First-principles data

SrP (P-62m, hexagonal) / r2SCAN and r2SCAN+rVV10 / low-frequency dielectric constant 11.2
BaSrTiO4 (I4mm, tetragonal) / DFT-r2SCAN / n_o 2.175 / n_c 2.125
AlGeS (R-3m, rhombohedral) / HSE06 with spin–orbit coupling / S (undoped, 600 K) 127 μV/K / S (undoped, 900 K) 49 μV/K
Ca5Si3 (I4/mcm, tetragonal) / HSE06 with spin–orbit coupling / n_i at 300 K 1e+20 cm⁻³ / n_i at 600 K 1.8e+20 cm⁻³ / n_i at 900 K 3e+20 cm⁻³
BaBi2Mo4O16 (C2/c, monoclinic) / DFT-r2SCAN / highest lattice vibrational frequency 975 cm⁻¹ / average phonon frequency 352 cm⁻¹ / Debye temperature from the mean lattice vibrational frequency 676 K / largest frequency gap in the phonon band structure 228 cm⁻¹ / ZPVE 65.5 meV per atom / isochoric specific heat capacity (298 K) 0.367 J/(g K)
La4Pb3 (I-43d, cubic) / DFT-r2SCAN / average vibrational frequency of the lanthanum atoms 87 cm⁻¹ / average vibrational frequency of the lead atoms 72 cm⁻¹
BaAu2 (P6/mmm, hexagonal), free carriers (electrons) / r2SCAN with spin–orbit coupling (remark: The undoped crystal's own electrons and holes change the coefficient by 10 μV/K or more up to 10²¹ per cm³ at 300 K, up to 10²¹ at 600 K and up to 10²¹ at 900 K, and the second set's often at heavier doping and lower temperature too. Those values hang on the overlap, and on giving electrons and holes the same relaxation time. r2SCAN can close a real gap. HSE06 gives these bands no gap) / Seebeck coefficient at 300 K and a carrier concentration of 1e+18 cm⁻³ -7 μV/K / Seebeck coefficient at 300 K and a carrier concentration of 1e+19 cm⁻³ -7 μV/K / Seebeck coefficient at 300 K and a carrier concentration of 1e+20 cm⁻³ -7 μV/K / Seebeck coefficient at 300 K and a carrier concentration of 1e+21 cm⁻³ -6 μV/K
Y2ScInS6 (R3) / DFT-r2SCAN / S c-axis RMS displacement at 298 K 0.105 Å / root-mean-square displacement of sulfur perpendicular to the c axis at 298 K 0.098 Å
Nb4GaC2 (R-3m) / DFT-r2SCAN / intraband plasma frequency Ω_p 4.4 eV / square root of the mean-square Fermi velocity 0.49 ×10⁶ m/s / spin-summed Fermi-level DOS 0.45 per eV per atom / electron-phonon interaction constant λ_el-ph 0.46 / λ_tr 0.48 / phonon energy at which the cumulative transport electron-phonon coupling reaches half its total 22 meV
BaCu2CoSe4 (Ama2, orthorhombic) / DFT-r2SCAN (remark: without LO-TO splitting) / top zone-centre optical mode 275 cm⁻¹
La2PdCuGe4 (Amm2, orthorhombic) / DFT-r2SCAN / ħω_ph at 50% of cumulative ρ(77 K) 10 meV
Mg(NO3)2 (Pa-3), electrons / HSE06 with spin–orbit coupling (remark: The electrons are so heavy that they may hop rather than move in bands, which the calculation assumes) / Seebeck coefficient at 900 K and a carrier concentration of 1e+18 cm⁻³ -898 μV/K / Seebeck coefficient at 900 K and a carrier concentration of 1e+19 cm⁻³ -700 μV/K / Seebeck coefficient at 900 K and a carrier concentration of 1e+20 cm⁻³ -501 μV/K / Seebeck coefficient at 900 K and a carrier concentration of 1e+21 cm⁻³ -302 μV/K
magnesium scandium sulfide (Fd-3m, cubic) / DFT-r2SCAN / vibrational Helmholtz free energy at 50 K 43 meV per atom / vibrational Helmholtz free energy at 100 K 41 meV per atom / vibrational Helmholtz free energy at 200 K 29 meV per atom / vibrational Helmholtz free energy at 298 K 6 meV per atom / vibrational Helmholtz free energy at 600 K -102 meV per atom / vibrational Helmholtz free energy at 1000 K -305 meV per atom
scheelite calcium tungstate, free carriers (electrons) / r2SCAN with spin–orbit coupling / Seebeck coefficient at 600 K and a carrier concentration of 1e+18 cm⁻³ -777 μV/K / Seebeck coefficient at 600 K and a carrier concentration of 1e+19 cm⁻³ -579 μV/K / Seebeck coefficient at 600 K and a carrier concentration of 1e+20 cm⁻³ -382 μV/K / Seebeck coefficient at 600 K and a carrier concentration of 1e+21 cm⁻³ -195 μV/K
lithium cuprate (Immm, orthorhombic) / r2SCAN and HSE06 / optical dielectric constant 3.48 / ionic dielectric constant ε_ion 3.55 / index of refraction (n) 1.87 / n_max − n_min 0.339 / sub-bandgap reflectance 0.091 / electronic polarizability 5.24 Å³ per formula unit
Cr(SO4)F (P-1, triclinic) / r2SCAN+U (remark: without LO-TO splitting) / top zone-centre optical mode 1195 cm⁻¹